Simulation summary

| crystal | space group | case | method | remark | result |
|---|---|---|---|---|---|
| P2Se2S | P1, triclinic | - | r2SCAN+D4 | without LO-TO splitting | highest optical phonon frequency at Γ 466 1/cm |
| Cs3In2Br9 | P63/mmc, hexagonal | - | r2SCAN+rVV10 | - | density ρ 4.60 g/cm^3; energy relative to the most stable decomposition products -32 meV atom⁻¹; cohesive energy of the solid 3.03 eV per atom |
| V2GaAl5 | P-4m2 | - | r2SCAN, from the Fermi surface | - | average Drude plasma frequency 1.10 eV |
| delafossite CuRhO2 | R-3m, rhombohedral | gap: G0W0, wavelength: 589, thickness: 500 | r²SCAN | - | computed Kane energy at the minimum direct band gap 0.60 eV |